Calculated properties

Within GGA-PBEsol, monoclinic HfZrS4 (hafnium zirconium sulfide) [P21/m] is found to have a first-shell ⟨d⟩ at the S site of 2.863 Å. monoclinic HfTiS4 (hafnium titanium sulfide) [P21/m] was studied in GGA-PBEsol, where its first-shell ⟨d⟩ at the S site equals 2.519 Å. Within LDA, monoclinic TaVS5 (tantalum vanadium sulfide) [Pm] is found to have a first-shell ⟨d⟩ at the S site of 2.361 Å. monoclinic As2S3 (arsenic trisulfide) [C2/m] was studied in r2SCAN+D3(BJ), where its first-shell ⟨d⟩ at the S site equals 2.615 Å. trigonal GeHfS8Si2 [P3m1] was studied in r²SCAN (remark: doubtful: the result may have an error that comes from the set-up or the analysis), where its first-shell ⟨d⟩ at the S site equals 2.177 Å. Within GGA-PBE, monoclinic In2GaAlS6 (indium gallium aluminum sulfide) [Cm] is found to have a first-shell ⟨d⟩ at the S site of 2.525 Å. Within GGA-PBEsol, BiSbS3 [C2] is found to have a first-shell ⟨d⟩ at the S site of 2.703 Å. Within GGA-PBEsol, Cs2SiS4 [C2/m] is found to have a first-shell ⟨d⟩ at the S site of 2.124 Å.